BeS [Cc] by DFT-r2SCAN => bulk modulus K 84 GPa [expt.: BeS (F-43m): bulk modulus = 105 GPa]
K2 O1 Si2 Ti2 [#139] by DFT-r2SCAN => net magnetization 0.00 μB per atom
As1 Ca4 Hf1 S23 Sc7 Zr4 [#1] by DD-r2SCANH with spin-orbit coupling => calculated band gap E$_{g}$ 2.00 eV
CoNi$_{3}$P$_{8}$ (cobalt nickel phosphide) [#148] by DFT-r2SCAN => mean atomic volume 13.3 Å³/atom